Formula	System	Theory	Remark	Result
amorphous Si3N4 with 4.3 NH2 and 4.3 NH per nm²	reaction NH2* + ethanedithiol → C2H5S2* + NH3 (ethanedithiol = 1,2-ethanedithiol), 1.16 nm² cell, gas at 10 Pa	transition-state theory on r2SCAN+rVV10	not checked against measurements; its edge-sharing tetrahedra may be unusually reactive; one patch of a glass that a learned potential made; the slab has a lower form	−kB d ln k_des/d(1/T) of the gaseous product at 250 °C 0.41 eV; log₁₀ of the Arrhenius prefactor for desorption of the gaseous reaction product, in s⁻¹, at 250 °C 14.8; base-10 logarithm of the product desorption rate constant in s⁻¹ at 250 °C 10.9
bare (111) face of copper	reaction Ru(tmm)(CO)3 → Ru(tmm)(CO)2* + CO* (Ru(tmm)(CO)3 = tricarbonyl(trimethylenemethane)ruthenium) at a full inhibitor layer of 2,2,6,6-tetramethyl-3,5-heptanedione (enol) (bound by Hthd → C11H19O2* + ½ H2; 1.3 per nm²), less one molecule per cell,, 1.48 nm² surface unit cell, gas-phase pressure of 10 Pa	transition-state theory on rev-vdW-DF2//r2SCAN+rVV10	not checked against measurements; an unconfirmed saddle; the inhibitors move aside, over an unknown barrier; with estimated vibrations	log10(k_rev/s⁻¹) at 250 °C 2.8; log10(forward TOF / s⁻¹) at 250 °C, without the back reaction 0.8
pristine (100) surface of TiN	reaction Mo(CO)6 → Mo(CO)5* + CO* at a full inhibitor layer of butyltrihydroxysilane (bound by Si(nBu)(OH)3 → SiC4H11O3* + ½ H2; 5.6 per nm²), 1.78 nm² surface unit cell, gas-phase pressure of 10 Pa	transition-state theory on rev-vdW-DF2//r2SCAN+rVV10	not checked against measurements; a structure isn't fully relaxed; a surface atom is drawn up, over an unknown barrier; from a constrained structure, not a true saddle; its electronic state is in doubt; with estimated vibrations	log10 of the forward rate constant from the adsorbed state (s⁻¹) at 250 °C -86.1
a-InGaZnO4 with a surface OH coverage of 6.9 per nm²	reaction O-H* + Hf(OtBu)4 → O-Hf(OtBu)3* + tBuOH (Hf(OtBu)4 = tetrakis(tert-butoxo)hafnium), 2.33 nm² surface unit cell	HSE06-D3(BJ)//r2SCAN+rVV10	not checked against measurements; one patch of a glass that a learned potential made; the slab has a lower form	energy change of reaction from isolated reactants to adsorbed products -2.42 eV; reaction energy from the separated reactants to the separated products -1.91 eV; ΔE_des (gaseous product) 0.51 eV
W(110), with half a layer of O in threefold hollows (2×1)	reaction Ru(EtCp)2 → C14H17Ru* + H* (by C-H scission, with the H going to the surface's O; Ru(EtCp)2 = bis(ethylcyclopentadienyl)ruthenium), 1.13 nm² cell, gas at 10 Pa	transition-state theory on optB88-vdW//r2SCAN+rVV10	r2SCAN+rVV10 missed its lab check on sticking probabilities; with estimated vibrations	log10 of the forward rate constant from the adsorbed state (s⁻¹) at 250 °C 8.8
bare (0001) face of ruthenium	reaction Ru(tmm)(CO)3 → C7H5O3Ru* + H* (by C-H scission; Ru(tmm)(CO)3 = tricarbonyl(trimethylenemethane)ruthenium) at a full inhibitor layer of imidazole (bound by imidazole → C3H3N2* + ½ H2; 4.4 per nm²), less one molecule per cell,, 1.57 nm² surface unit cell	optB88-vdW//r2SCAN+rVV10	not checked against measurements	energy change of reaction from isolated reactants to adsorbed products -0.72 eV
a-SiO2 with a surface OH coverage of 4.1 per nm²	trimethylgallium adsorbed on a full inhibitor layer of (dimethylamino)trimethylsilane (bound by SiMe3(NMe2) + H* → SiC3H9* + C2H7N; 2.8 per nm²), 1.45 nm² surface unit cell, gas-phase pressure of 10 Pa	transition-state theory on rev-vdW-DF2//r2SCAN+rVV10	not checked against measurements; one patch of a glass that a learned potential made; the slab has a lower form; with estimated vibrations	log10 θ_mol,eq (fractional, non-reactive) at 250 °C -9.0
bare (111) face of iridium	reaction [C5H14NSi]* + MoO2Cl2 → Cl* + [C5H14NSi]MoO2Cl* at a full inhibitor layer of (dimethylamino)trimethylsilane (bound by SiMe3(NMe2) → SiC5H14N* + ½ H2; 1.9 per nm²), 1.59 nm² surface unit cell, gas-phase pressure of 10 Pa	transition-state theory on rev-vdW-DF2//r2SCAN+rVV10	not checked against measurements; an unconfirmed saddle; with estimated vibrations	log10 of the forward rate constant from the adsorbed state (s⁻¹) at 400 °C 5.8
Si(100)-(2×1), with one H on each dimer atom, carrying the product of Si-H* + MoCp2H2 → Si-MoH2(C5H5)* + CpH	H2 adsorbed, 1.18 nm² surface unit cell, gas-phase pressure of 10 Pa	transition-state theory on r2SCAN+rVV10	not checked against measurements; the precursor's own reaction is doubtful	log10 θ_mol,eq (fractional, non-reactive) at 250 °C -6.6
hydroxylated m-ZrO2(-111) slab carrying 4.5 bridging OH per nm²	tetrakis(dimethylamido)zirconium adsorbed on a full inhibitor layer of butanethiol (bound by BuSH + OH* → C4H9S* + H2O; 3.0 per nm²), 1.33 nm² surface unit cell	ωB97M-V//r2SCAN+rVV10	not checked against measurements	ΔE_ads for the molecularly adsorbed state (negative = stable) -1.31 eV
a-HfO2 with a surface OH coverage of 6.7 per nm²	reaction [C2H4S2]H* + Hf(NMe2)4 → [C2H4S2]Hf(NMe2)3* + HNMe2 (Hf(NMe2)4 = tetrakis(dimethylamido)hafnium) at a full inhibitor layer of 1,2-ethanedithiol (bound by ethanedithiol + OH* → C2H5S2* + H2O; 3.3 per nm²), 1.19 nm² surface unit cell, gas-phase pressure of 10 Pa	transition-state theory on r2SCAN+rVV10	not checked against measurements; one patch of a glass that a learned potential made; with estimated vibrations	log10(net TOF / s⁻¹) at 150 °C, without competing reactions 3.1; log10(net TOF / s⁻¹) at 250 °C, without competing reactions 1.9; log10(net TOF / s⁻¹) at 350 °C, without competing reactions 1.0
disordered RuO2 layer on Ru(0001), with 3.8 OH per nm² (a model of ruthenium's native oxide)	reaction AlMe3 → C3H8Al* + H* (by C-H scission; AlMe3 = trimethylaluminium), 1.57 nm² cell	r2SCAN+rVV10	a structure isn't fully relaxed; one patch of a glass that a learned potential made; other bonds change too; the reference surface relaxed to a lower form	atoms-in-molecules (AIM) charge of the reacting Ru atom at the transition state 1.18 e; atoms-in-molecules (AIM) charge of the reacting O atom at the transition state -1.04 e; atoms-in-molecules (AIM) charge of the reacting C atom at the transition state -0.82 e; atoms-in-molecules (AIM) charge of the reacting H atom at the transition state 0.55 e
bare Co(0001)	reaction HfCp2Cl2 → C10H9Cl2Hf* + H* (by C-H scission; HfCp2Cl2 = dichlorobis(cyclopentadienyl)hafnium), 0.84 nm² cell, gas at 10 Pa	transition-state theory on optB88-vdW//r2SCAN+rVV10	r2SCAN+rVV10 missed its lab check on sticking probabilities; crowded by its periodic images; the adsorbed molecule has a nearly broken bond; with estimated vibrations	Arrhenius Ea of the reaction from the adsorbed state at 250 °C 0.81 eV; log10 of the forward rate constant from the adsorbed state (s⁻¹) at 250 °C 4.2
a-Ta2O5 with a surface OH coverage of 4.7 per nm²	reaction O-H* + MoCl5 → O-MoCl4* + HCl at a full inhibitor layer of ethanol (bound by EtOH + OH* → C2H5O* + H2O; 4.7 per nm²), less one molecule per cell,, 1.27 nm² surface unit cell, gas-phase pressure of 10 Pa	transition-state theory on r2SCAN+rVV10	not checked against measurements; a surface atom is drawn up, over an unknown barrier; from a constrained structure, not a true saddle; one patch of a glass that a learned potential made; the inhibitors move aside, over an unknown barrier; the slab has a lower form; the top may be a constrained point on the way into the layer; with estimated vibrations	log10(net TOF / s⁻¹) at 250 °C, without competing reactions 1.4; log10(net TOF / s⁻¹) at 400 °C, without competing reactions 1.2; log10(net TOF / s⁻¹) at 550 °C, without competing reactions 1.2
amorphous WO3 with 4.1 OH per nm² (a model of tungsten's native oxide), carrying the product of O-H* + Ru(EtCp)(dmpd) → O-Ru(EtCp)* + Hdmpd	reaction Ru(EtCp)* + H2 → RuH* + EtCpH, 1.46 nm² surface unit cell	r2SCAN+rVV10	a structure isn't fully relaxed; one patch of a glass that a learned potential made; the precursor's own reaction is doubtful	length of the new Ru-H bond in the product 1.55 Å
H-terminated Si0.5Ge0.5(100)-(2×1) (one H per dimer atom)	GeCl4 adsorbed, 1.22 nm² surface unit cell	HSE06-D3(BJ)//r2SCAN+rVV10	not checked against measurements; one random arrangement of the alloy	ΔE_ads for the molecularly adsorbed state (negative = stable) -0.52 eV